{"formula": "MnPb₄", "sg": "Fmmm", "case": "-1% (001) biaxial strain", "xc": "DFT-r2SCAN", "remark": "not the ground state", "longest Pb–X distance (X = first-shell neighbor) [Å]": 3.462, "lattice strain perpendicular to the (001) planes [%]": 0.447}